Calculated properties

| Compound | Space group | Case | Functional | Remark | Result |
|---|---|---|---|---|---|
| zinc-blende ZnSe | - | As dopant on a Zn site (AsZn), charge +1, no free-carrier scattering | r2SCAN + T-matrix and Boltzmann transport | this method missed its lab check on dopants that give free carriers; the defect's scattering is probably a little low | number density of defects degrading the 300 K lattice thermal conductivity by 10% 9.9e+18 per cm³; number density of defects degrading the 300 K lattice thermal conductivity by 50% 1.8e+20 per cm³ |
| β-gallia | - | Pd dopant on a Ga site (PdGa), octahedral Ga site, charge +1, no free-carrier scattering, averaged over directions | HSE06 (partly with r2SCAN force constants) + T-matrix and Boltzmann transport | the same calculation in r2SCAN missed its lab check on dopants that give free carriers; the defect's scattering is probably a little low | number density of defects degrading the 300 K lattice thermal conductivity by 10% 2.3e+20 per cm³ |
| wurtzite aluminium nitride | P6_3mc | Ni interstitial defect (Ni_i), charge +1, 1 unpaired electron, no free-carrier scattering, averaged over directions | r2SCAN + T-matrix and Boltzmann transport | this method missed its lab check on dopants that give free carriers; the defect's scattering is probably a little low; leaves out scattering by the defect's spin or reorientation | number density of defects degrading the 300 K lattice thermal conductivity by 10% 2.1e+18 per cm³; number density of defects degrading the 300 K lattice thermal conductivity by 50% 3.8e+19 per cm³ |
| wurtzite GaN | P63mc | interstitial Al, charge +1, no free-carrier scattering, averaged over directions | HSE06 (partly with r2SCAN force constants) + T-matrix and Boltzmann transport | the same calculation in r2SCAN missed its lab check on dopants that give free carriers; the defect's scattering is probably a little low; rough, as an atom is too loosely held to be harmonic | number density of defects degrading the 300 K lattice thermal conductivity by 10% 3e+18 per cm³; number density of defects degrading the 300 K lattice thermal conductivity by 50% 4.7e+19 per cm³ |
| zinc-blende ZnTe | - | O dopant on a Te site (OTe), neutral, O relaxed off the site | r2SCAN + T-matrix and Boltzmann transport | this method missed its lab check | number density of defects degrading the 300 K lattice thermal conductivity by 10% 5e+18 per cm³; number density of defects degrading the 300 K lattice thermal conductivity by 50% 7.4e+19 per cm³ |
| ZnInGaO4 | R3m | Gd on Zn's site, ordered model, charge +1, no free-carrier scattering, averaged over directions | r2SCAN + T-matrix and Boltzmann transport | this method missed its lab check on dopants that give free carriers; the defect's scattering is probably a little low; the real, disordered material conducts heat much less well | number density of defects degrading the 300 K lattice thermal conductivity by 10% 1.3e+19 per cm³; number density of defects degrading the 300 K lattice thermal conductivity by 50% 3.1e+20 per cm³ |
| AlSb | F-43m | interstitial Si, charge +2, no free-carrier scattering | r2SCAN + T-matrix and Boltzmann transport | this method missed its lab check on dopants that give free carriers; the defect's scattering is probably a little low | number density of defects degrading the 300 K lattice thermal conductivity by 10% 3.2e+18 per cm³; number density of defects degrading the 300 K lattice thermal conductivity by 50% 5.8e+19 per cm³ |